r2SCAN+rVV10 gives monoclinic lithium tellurite (Li$_{2}$TeO$_{3}$) in No. 15 a formation energy of -1.80 eV per atom.

r2SCAN+rVV10 predicts that hexagonal magnesium selenide (MgSe) in No. 176 has a formation energy of -1.35 eV per atom. Experimentally, MgSe (phase not stated) has a formation enthalpy of -272.9 kJ/mol.

r2SCAN predicts that orthorhombic HfIr$_{3}$Zn$_{2}$ in No. 65 has a formation energy of -0.62 eV per atom.

r2SCAN gives hexagonal ScFe$_{3}$B$_{2}$ in No. 191 a formation energy of -0.29 eV per atom.

r2SCAN predicts that tetragonal Li$_{2}$AgIn$_{8}$ in No. 123 has a formation energy of -0.15 eV per atom.

r2SCAN+U predicts that orthorhombic Cu$_{3}$NiO$_{6}$ in No. 65 has a formation energy of -0.69 eV per atom.

r2SCAN+rVV10 predicts that C8H14Cl5InN6O3 in P-1 has a formation energy of -0.59 eV per atom.

r2SCAN predicts that monoclinic Zr$_{4}$CoGe$_{3}$ in No. 6 has a formation energy of -0.73 eV per atom.

r2SCAN+rVV10 predicts that tetragonal Ca$_{6}$Sb$_{3}$O$_{2}$ in No. 139 has a formation energy of -1.91 eV per atom.

r2SCAN gives MgZn in Pmma a formation energy of -0.08 eV per atom. Measurements on MgZn (phase not stated) find a formation enthalpy of -4 kcal/mol (298 K).

r2SCAN gives Y2AgHg in Fm-3m a formation energy of -0.46 eV per atom.

r2SCAN+rVV10 predicts that orthorhombic Ca$_{2}$MnSb$_{2}$ in No. 36 has a formation energy of -0.95 eV per atom.

r2SCAN gives hexagonal HfCuIn in No. 186 a formation energy of -0.22 eV per atom.

r2SCAN+U gives tetragonal CaLaMo$_{2}$O$_{8}$ in No. 82 a formation energy of -2.74 eV per atom.

r2SCAN+rVV10 gives orthorhombic KMnPuSe$_{3}$ in No. 63 a formation energy of -1.51 eV per atom.

r2SCAN+U predicts that BaDyFe4O7 in P21 has a formation energy of -2.24 eV per atom.

r2SCAN gives orthorhombic Pd$_{3}$InO$_{6}$ in No. 65 a formation energy of -0.88 eV per atom.

r2SCAN gives Fe3Ni4Al in I4/mmm a formation energy of -0.21 eV per atom.

r2SCAN predicts that BiCrO4Cl in C2/m has a formation energy of -1.59 eV per atom.

r2SCAN predicts that orthorhombic aluminum(III) oxide (Al$_{2}$O$_{3}$) in No. 36 has a formation energy of -3.21 eV per atom. In experiments on Al2O3 (phase not stated), the formation enthalpy is -1676 kJ/mol (298.15 K).

r2SCAN gives hexagonal YRh$_{4}$Ga$_{6}$ in No. 187 a formation energy of -0.68 eV per atom.

r2SCAN gives orthorhombic NaCaAs in No. 62 a formation energy of -1.03 eV per atom.

r2SCAN+U predicts that monoclinic CaCu$_{2}$F$_{6}$ in No. 12 has a formation energy of -2.64 eV per atom.

r2SCAN predicts that orthorhombic Sc$_{4}$Sb$_{3}$S in No. 65 has a formation energy of -1.31 eV per atom.